HSE06 hybrid DFT run on ferroelectric LiNbO3 (space group R3c), Ir on Nb's site finished: nearest-neighbour distance dNN of Ir (neighbour: O), charge +1 = 1.85 Å, displacement of Ir from the lattice site in charge state +1 = 0.11 Å, nearest-neighbour distance dNN of Ir (neighbour: O), charge 0 = 1.85 Å, displacement of Ir from the lattice site in charge state 0 = 0.13 Å, nearest-neighbour distance dNN of Ir (neighbour: O), charge -1 = 1.95 Å, displacement of Ir from the lattice site in charge state -1 = 0.15 Å